DFT results

Task: estimate the LAK ΔSCF on r²SCAN geometries result for an O atom (neighbours Ga at 1.83 Å (which has 4 O), Zn at 1.90 Å (3 O), In at 2.07 Å (6 O); 2.95 Å from the defect) at an O vacancy holding one H (charge -1; as H on metal; the missing O was bonded to 2 Ga and 2 Zn; nearest metals Ga at 1.8 Å, Zn at 2.5 Å, Ga at 2.9 Å, In at 3.3 Å and Zn at 3.5 Å) in amorphous InGaZnO₄ with a low mass density of 5.24 g cm⁻³ (remark: not checked against measurements; a learned potential made the glass; it may ionize in a larger cell; metals trap two of the electrons, and in HSE06 such forms are almost never as stable as charge +1; includes a lasting rearrangement of the glass; without the cell's charged background, about 0.2 eV higher per unit of positive charge).
Answer: core-level O 1s binding-energy shift (relative to its element's mean in the defect-free film) -0.54 eV

Task: estimate the DFT (r2SCAN) result for a Zn atom (bonded to 5 O at 1.94 to 2.48 Å) in amorphous In-Zn oxide (In:Zn = 1:1) (defect-free, quenched sample 4) (remark: such values missed their lab check; a learned potential made the glass).
Answer: quadrupole coupling C_Q of ⁶⁷Zn 15.6 MHz and field-gradient asymmetry η 0.63

Task: estimate the rev-vdW-DF2 result for the surface step AlH(CH₃)₂* + IrF₆* → AlH(CH₃)₂F* + IrF₅* on the Al/Ir-terminated (110) face of IrAl (remark: this method missed its lab check; a bond is so stretched that an adsorbate may be little more than its pieces; the surface itself rearranges; the barrier may be far too high, as the path may not begin at the reactant's lowest pose; the saddle is mainly another motion than the bond's breaking; further bonds break past the saddle).
Answer: activation barrier from the separately adsorbed reactants 0.69 eV

Q: What does RPBE ΔSCF on r²SCAN+rVV10 geometries give for a surface Ru atom (bonded to 6 Al and 4 Ru, and to I of the adsorbate; 0.1 Å above the adsorbate-free surface's top heavy atom; one of 4 alike) beside intact adsorbed SiI4 on clean RuAl(110) surface (1.00 nm⁻² coverage) (remark: its lab check passed, but had no case like this; its calibration, in a metal, may not carry over; at best metastable, as a reacted form is lower)?
A: The core-level Ru 3d5/2 binding energy (from the Fermi level, calibrated to one measured line) is 278.68 eV.

Q: What does ωB97X-D3(BJ) give for gaseous RuCpEt(CO)2 (name: dicarbonyl(cyclopentadienyl)(ethyl)ruthenium)?
A: The zero-point energy is 4.609 eV.

Q: What does r²SCAN+rVV10 give for Ag grown pseudomorphically on Rh(110) (2 ML thick) (remark: the slab's magnetism may be an artefact)?
A: The work function is 4.17 eV, the shortest distance from the first layer to substrate Rh is 2.80 Å, the Bader charge per atom of the first layer is 0.02 e, the magnitude of the top layer's Hirshfeld spin moment per atom is 0.00 μB and the top layer's d-band centre relative to the Fermi level is -4.31 eV.

Task: estimate the r²SCAN with HSE06 band edges result for the Cr_Nb defect in rhombohedral lithium niobate [R3c, no. 161] (remark: less sure for a partly filled d or f shell; a charge may not be stable; the host's gap is unsure; this method missed its lab check).
Answer: transition level above valence band (+1/0) 2.37 eV, transition level below conduction band (+1/0) 2.66 eV, transition level above valence band (0/-1) 2.50 eV, transition level below conduction band (0/-1) 2.53 eV, transition level above valence band (-1/-2) 2.68 eV and transition level below conduction band (-1/-2) 2.35 eV

Q: What does scalar-relativistic ωB97M-V give for an isolated system of one neutral cesium atom and one neutral osmium atom (lowest electronic state obtained, classical binary collision, repulsive part of the potential only, energy in the centre-of-mass frame) (remark: not checked against measurements)?
A: The momentum-transfer cross section (at 100 eV) is 5.76 Å², the momentum-transfer cross section (at 300 eV) is 3.82 Å², the momentum-transfer cross section (at 1000 eV) is 2.22 Å² and the momentum-transfer cross section (at 3000 eV) is 1.25 Å².

Task: estimate the LDA on r²SCAN+rVV10 geometries result for a vacuum-separated HfO₂ (110) slab containing 8 cation layers and constructed from the monoclinic structure (space group P21/c) (under -3% biaxial strain, clean surfaces) (remark: not checked against measurements).
Answer: surface energy (mean of both faces, relative to the equally strained crystal) 1.88 J/m², energy relative to the bulk monoclinic (P21/c) phase without strain 559.6 meV per cation, energy of the equally strained crystal that it was cut from relative to the bulk monoclinic (P21/c) phase without strain 38.4 meV per cation and magnitude of the difference between its faces' vacuum levels 0.00 eV

Q: What does LC-ωPBE-D3(BJ)/SMD//B3LYP-D4 give for the aqueous cleavage of the Ge-Si bond of GeH2(OH)-SiH3 (a cluster model of SiGe) by HF2⁻ (3 further explicit waters, etchant at 1 mol/L, direct path with no adduct) (remark: this method missed its lab check; the change with temperature is unreliable; ωB97M-V's barriers for Ge and SiGe are far above those from measured etch rates)?
A: The log10 of the Eyring rate per bond in s⁻¹ (80 °C, 1 mol/L of etchant) is -12.4.

Task: estimate the transition-state theory on r²SCAN+rVV10 result for one Ne atom in a-Si:H with 10 at.% H (H₁₂Si₁₀₈ model) (at the diffusion bottleneck of one model cell, within a ring of 11 silicon atoms, centred 1.47 Å from the nearest atom of the undistorted glass, with a closest contact of 2.11 Å between Ne and H) (remark: not checked against measurements; a learned potential made the glass; the top is approximate, as no saddle converged; uncertain by an order of magnitude or more; a real film may be far more permeable).
Answer: log10 of the permeability in mol/(m s Pa) (that cell's, dilute gas, 25 °C) -37.6, log10 of the permeability in mol/(m s Pa) (that cell's, dilute gas, 200 °C) -28.8 and log10 of the permeability in mol/(m s Pa) (that cell's, dilute gas, 400 °C) -24.4

Task: estimate the r²SCAN+rVV10 result for wurtzite AlN alloyed with Gd at 33.3% of the cation sites (zero stress, one Al₃₂Gd₁₆N₄₈ special quasirandom structure (SQS)).
Answer: mean Born effective charge of Al (perpendicular to c) 2.64 e, mean Born effective charge of Al (along c) 2.74 e, mean Born effective charge of Gd (perpendicular to c) 3.21 e, mean Born effective charge of Gd (along c) 3.37 e, mean Born effective charge of N (perpendicular to c) -2.83 e and mean Born effective charge of N (along c) -2.95 e